First-principles data

[RPBE] Mo substituting for Ru at the coincidence interface of RuAl(110) with Ta-terminated WC-type TaN(0001), one solute atom per 1.51 nm², matched at 6:10 surface cells, rotated by 24.7°, TaN strained by 1.6% and -0.5% (remark: the same calculation in r2SCAN missed its lab check; an idealized interface, with no sites tried inside the TaN; the conductor would break within itself first): Rice-Wang change in the work of separation per solute atom (negative if embrittling) (solute on the RuAl fracture surface) = -0.74 eV
[rev-vdW-DF2] CHCHCHCHCHC/RuAl(110) with mixed Al/Ru termination: shortest bond from adsorbate C to surface Ru = 1.89 Å, shortest bond from adsorbate C to surface Al = 2.42 Å, longest C-C bond length within the adsorbate = 1.52 Å
[CCSD(T)//ωB97X-D3(BJ)] the gas-phase dissociative electron attachment e⁻ + AlF3(py) → AlF2(py)⁻ + F, py: pyridine (remark: not checked against measurements; a ground state's spin is unsure): thermochemical threshold energy at 0 K = 6.18 eV
[r2SCAN with semicore states] amorphous indium gallium zinc oxide with an atomic ratio of In:Ga:Zn = 3:2:1, In atom (bonded to 6 O at 2.10 to 2.24 Å), quenched structure 4, no defects (remark: such values missed their lab check, which had only other elements; a learned potential made the glass): quadrupole coupling C_Q of ¹¹⁵In = 181 MHz